Calculated properties

At the HSE06 level, triclinic ordered MgAs$_{1.75}$P$_{0.25}$ [P1, #1] (remark: doubtful) shows a directional harmonic mean hole mass ⟨1/m$_h$*⟩⁻¹ of 0.839 mₑ.
According to r2SCAN+D3(BJ), tetragonal Ga$_2$BAs$_3$ (1 0 0) [I$\bar{4}$m2, #119] (d$_{slab}$ = 7.5 Å) has a surface energy γ of 0.9 J m⁻².
At the AM05 level, trigonal Pd$_2$Cd$_5$In [P3m1, #156] shows a calculated energy gap of 0.0 eV.
According to r2SCAN+D3(BJ)-ATM, a neutral Hf vacancy in cubic K$_2$HfTaO$_6$ [Fm$\bar{3}$m, #225] (40-atom supercell) has an average DOS within approximately ±0.4 eV of the Fermi level of 0.759 states/eV per atom.
At the optB88-vdW level, a neutral vanadium-on-Hf antisite defect in rhombohedral Hf$_2$V$_3$Rh [R$\bar{3}$m, #166] (24-atom supercell) shows an average DOS within approximately ±0.4 eV of the Fermi level of 0.987 states/eV per atom.
According to PBEsol, hexagonal Ir$_3$Co$_{11}$ [P$\bar{6}$m2, #187] has an incompressibility of 256 GPa.
According to LDA, tetragonal Pt$_2$PdAl [P4/mbm, #127] has an average DOS within approximately ±0.4 eV of the Fermi level of 0.620 states/eV per atom.
According to PBEsol, a (001) film of CaIn2Ir4Sn4 (about 14 Å thick (on the ordered crystal's own axes), with Ga for the outermost Sn) has a work function Φ of 4.5 eV.
According to PBEsol, a neutral Ga-on-In antisite defect in monoclinic ordered In$_{0.4}$Ga$_{0.6}$P [C2, #5] (30-atom supercell) has a calculated maximum gap around the Fermi energy of 1.180 eV and a calculated HOMO-LUMO energy gap ΔE$_{HL}$ of 1.180 eV. Experimentally, In0.4Ga0.6P (alloy, F-43m) has a band gap of 1.85 eV (approximate, 30-35 nm film made by In ion implantation into GaP(111) and annealing).
According to r2SCAN, monoclinic Sc$_2$SbSe [C2/m, #12] has an average DOS within approximately ±0.4 eV of the Fermi level of 0.485 states/eV per atom, a Voigt–Reuss–Hill shear modulus of 46.57 GPa, a polycrystalline Young's modulus (Hill) of 116.0 GPa, a Poisson's ratio (Voigt–Reuss–Hill average) of 0.246, a longitudinal wave speed c$_L$ in a polycrystal of 5.116 km s⁻¹ and a S-wave velocity of the polycrystalline material of 2.970 km s⁻¹.
According to SevenNet-0 (machine-learned potential), monoclinic YInSe$_3$ (0 1 0) [P2$_1$/m, #11] (d$_{slab}$ = 8.3 Å) has a surface energy γ of 0.3 J m⁻².
At the LDA level, BaAg3Sb2 [C2/m] shows an average DOS within approximately ±0.4 eV of the Fermi level of 0.245 states/eV per atom.
According to HSE06, orthorhombic BaZnOS [Pca2$_1$, #29] has a unit-cell edge length a of 6.293 Å, a lattice parameter b of 9.063 Å, a lattice constant c of 6.037 Å, a mass per unit volume of 4.837 g/cm³, an average nearest-neighbor distance of 2.255 Å and a shortest nearest-neighbor distance of 1.983 Å.
According to PBEsol, a La substitutional on Ca in rhombohedral Ca$_2$RuZn$_3$ [R$\bar{3}$m, #166] (1/8 substitution) has a ΔE$_{sub}$ of -0.1 eV.
At the LDA level, hexagonal SrAu$_2$In [P6$_3$/mmc, #194] shows an average DOS within approximately ±0.4 eV of the Fermi level of 0.453 states/eV per atom.
According to LDA, a neutral interstitial O atom in orthorhombic La$_5$Ru$_2$Sn [Fmmm, #69] (32-atom supercell) has an average DOS within approximately ±0.4 eV of the Fermi level of 0.800 states/eV per atom.